First-principles data

orthorhombic Fe6Co2Pt (Immm, orthorhombic) | EAM (force field) | shear modulus (Hill average): 80.78 GPa | Young's modulus (Hill average): 214.4 GPa | highest zone-centre vibration of the computed cell: 322.4 cm⁻¹ | Poisson's ratio (Hill average): 0.327 | longitudinal speed of sound in a polycrystal: 5.494 km/s | transverse speed of sound in a polycrystal: 2.784 km/s